We ran r2SCAN with HSE06's shift on amorphous germanium-silicon-tellurium (32 at.% Ge, 18 at.% Si and 50 at.% Te) (remark: a learned potential made the glass) and found that its n (λ = 1550 nm) is 4.031.
We ran r2SCAN+rVV10 on amorphous Al23.5Y20.8O34N21.7 (remark: a learned potential made the glass) and found that its harmonic heat capacity at 500 K is 0.651 J/g·K and its harmonic heat capacity at 600 K is 0.677 J/g·K.
We ran r2SCAN on Eu on Hf's site in amorphous HfO2 (mean over sites, Fermi level at the valence band's top, against distorted bcc Eu and hcp Hf) (remark: the same calculation in HSE06 failed its lab check; a learned potential made the glass) and found that its formation energy of the 0 charge state is 4.36 eV, its formation energy of the -1 charge state is 4.70 eV and its formation energy of the -2 charge state is 7.82 eV.
We ran r2SCAN+rVV10 on amorphous Si0.68Ca0.2B0.12O0.535N0.803 (remark: a learned potential made the glass) and found that its longitudinal acoustic (LA) sound velocity vLA is 7.51 km/s and its transverse sound velocity vt is 4.26 km/s.
When amorphous arsenic-antimony-selenium (11 at.% As, 10 at.% Sb and 79 at.% Se) is calculated with r2SCAN+rVV10 (remark: a learned potential made the glass; this method failed its lab check; its conductivities tend to be low), the thermal conductivity at 100 K from Allen-Feldman theory is 0.125 W/mK, the thermal conductivity at 150 K from Allen-Feldman theory is 0.131 W/mK, the thermal conductivity at 200 K from Allen-Feldman theory is 0.134 W/mK, the thermal conductivity at 250 K from Allen-Feldman theory is 0.135 W/mK, the thermal conductivity at 400 K from Allen-Feldman theory is 0.136 W/mK and the thermal conductivity at 500 K from Allen-Feldman theory is 0.136 W/mK.
When amorphous Nb19Ti11.2O69.8 is calculated with r2SCAN with HSE06's shift (remark: a learned potential made the glass), the calculated Tauc gap is 4.109 eV and the n (λ = 633 nm) is 2.257.
We ran r2SCAN+rVV10 on amorphous La59Nb41 oxide (remark: a learned potential made the glass) and found that its harmonic heat capacity at 500 K is 0.438 J/g·K and its harmonic heat capacity at 600 K is 0.450 J/g·K.
When amorphous silver-antimony-tellurium (3.9 at.% Ag, 33.6 at.% Sb and 62.5 at.% Te) is calculated with r2SCAN+rVV10 (remark: a learned potential made the glass), the mean Born charge of Ag is 1.04 e, the mean Born charge of Sb is 2.96 e and the mean Born charge of Te is -1.66 e.
We ran r2SCAN+rVV10 on amorphous Y47Zr27La19Si7 oxynitride with 23% N (remark: a learned potential made the glass) and found that its ρ is 5.317 g/cm^3, its elastic modulus (E) is 106.375 GPa, its cation coordination number (mean) is 5.938, its average bond length d_avg is 2.270 Å and its formation energy per atom (E_form) is -3.195 eV per atom.
We ran r2SCAN+rVV10 on amorphous Ge48Sn13Te23Se16 (remark: a learned potential made the glass; its conductivities tend to be high) and found that its 300 K min. thermal conductivity (Cahill-Pohl) is 0.38 W/mK, its high-temperature k_min from the Cahill model is 0.39 W/mK, its longitudinal acoustic (LA) sound velocity vLA is 3.03 km/s and its transverse sound velocity vt is 1.71 km/s.
We ran HSE06 on an interstitial Cu atom (Cu_i) in amorphous La2Hf2O7 (remark: this method missed its lab check; a learned potential made the glass) and found that its SD of vertical charge transition level from E_VBM across defect sites (q: +3 → +2) is 0.50 eV, its SD of vertical charge transition level from E_VBM across defect sites (q: +2 → +1) is 0.50 eV, its SD of vertical charge transition level from E_VBM across defect sites (q: +1 → +2) is 0.44 eV, its SD of vertical charge transition level from E_VBM across defect sites (q: 0 → +1) is 0.42 eV, its SD of vertical charge transition level from E_VBM across defect sites (q: 0 → -1) is 0.22 eV and its SD of vertical charge transition level from E_VBM across defect sites (q: -1 → 0) is 0.38 eV.
When amorphous Al50Si50 oxynitride with 38% N is calculated with r2SCAN+rVV10 (remark: a learned potential made the glass; this method failed its lab check; its conductivities tend to be low), the thermal conductivity at 600 K from Allen-Feldman theory is 1.57 W/mK.